Simulation summary

When LaRh2Pt3 (space group No. 65) is calculated with PBEsol, the elastic Debye temperature is 314.8 K.

We ran PBEsol on TiRuCoGe (space group No. 216) and found that its elastic Debye temperature is 393.3 K.